First-principles data

Q: What does r2SCAN+rVV10 give for Mg₃Al₂O₆ (R3m)?
A: The conduction-band effective mass is 0.36 m₀.

Q: What does PBEsol+D3(BJ) give for ZnIn₂S₂TeSe (P1)?
A: The conduction-band effective mass is 0.13 m₀.

Q: What does DFT-LDA give for CI3F3Si (C2/m) (at 1.5 GPa)?
A: The conduction-band effective mass is 1.01 m₀.

Q: What does r²SCAN give for Cu₄Sc₄Se₇S (Imm2) (cell parameters taken from Cu₄In₄Se₇S) (remark: doubtful)?
A: The conduction-band effective mass is 1.15 m₀.